the gas-phase dissociation TaCl → Ta + Cl by r2SCAN-D4//ωB97X-D3(BJ) (remark: not checked against measurements; a ground state's spin is unsure; an atom's spin-orbit lowering may be too small) => bond cleavage energy at 0 K 4.44 eV
removal of NH2 from gaseous ZrCl(NH2)2 to leave ZrCl(NH2) by ωB97M-V//ωB97X-D3(BJ) (remark: not checked against measurements; a ground state's spin is unsure) => bond cleavage energy at 0 K 4.59 eV
uncovered (0001) face of ruthenium, Cl atom (in Cl3OW; bonded to W, and to Ru of the surface) of reacted WOCl4 (split into Cl3OW (on Ru) and Cl (on Ru)), at a coverage of 0.99/nm² by r2SCAN ΔSCF on r2SCAN+rVV10 geometries (remark: not checked against measurements; other products may be lower) => Cl 2p3/2 core-electron binding energy shift (ΔCEBE) relative to Cl bound to W in an isolated WOCl4 molecule once the adsorbate-free substrate's work function is added -1.87 eV, ΔBE_initial(Cl 2p3/2) vs. Cl bonded to W in WOCl4(g), with Φ of the adsorbate-free surface added 0.61 eV, final-state contribution to the Cl 2p3/2 core-level shift relative to Cl bonded to W in gas-phase WOCl4, with the work function of the adsorbate-free surface added -2.48 eV
two-atom system of uncharged Ge and Os in free space, zero of energy at infinitely separated atoms, lowest electronic state obtained by scalar-relativistic ωB97M-V (remark: not checked against measurements; lacks spin-orbit coupling, which matters here) => interaction energy at a separation of 1 Å 181.9 eV, interaction energy at a separation of 1.1 Å 114.0 eV, interaction energy at a separation of 1.2 Å 71.95 eV, interaction energy at a separation of 1.3 Å 45.24 eV, interaction energy at a separation of 1.4 Å 27.67 eV, interaction energy at a separation of 1.5 Å 15.97 eV
free-standing slab model of the anatase (I41/amd) TiO2 (112) surface containing 6 cation layers, 1 O per face in a 29 Å² surface unit cell, each replaced with 2 F by PBEsol on r2SCAN+rVV10 geometries (remark: not checked against measurements; these methods wrongly put other TiO2 phases below rutile) => energy relative to the bulk rutile (P42/mnm) phase and free HF and H2O at 0 K -42.1 meV per cation, E_bulk(parent crystal) − E_bulk(rutile, P42/mnm) -63.4 meV per cation
α-Al2O3 (space group R-3c), C on Al's site next to a vacancy of Al, charge +3, spin 5/2, about C1 symmetry, nucleus: O with 3 Al at 1.89 to 2.00 Å, with the most spin, mean of 3 alike by HSE06 => isotropic ¹⁷O hyperfine constant A_iso -11.0 MHz, oxygen-17 anisotropic hyperfine constant b, defined by A∥ = a + 2b -24.0 MHz, nuclear quadrupole coupling constant of ¹⁷O -12.3 MHz, asymmetry parameter of the electric-field-gradient (EFG) tensor 0.13, site spin magnetisation (Voronoi-cell integration) 0.792 electrons, s-orbital spin population in the atom's PAW sphere 0.013 electrons
aqueous Si-N acid hydrolysis of Si(NHSiH3)2(NH2)-NH2 (SiN cluster model) with H3O⁺, microsolvated by 3 extra waters, 1 mol/L etchant, associative route by ωB97M-V/C-PCM//B3LYP-D4 (remark: this method missed its lab check; the vibrations don't confirm a saddle; ωB97M-V's Si-N barriers are far below those from measured etch rates) => Δ‡G at 25 °C (greatest increase from the reactants or any preceding local minimum) 21.1 kJ mol⁻¹, log10 of the Eyring rate constant per bond (s⁻¹) at 25 °C and 1 M etchant 9.1
gas-phase dissociative electron attachment e⁻ + HfCl4(NHMe2) → HfCl4⁻ + HNMe2 by PBE0-D3(BJ)//ωB97X-D3(BJ) (remark: not checked against measurements) => 0 K thermochemical threshold energy -0.03 eV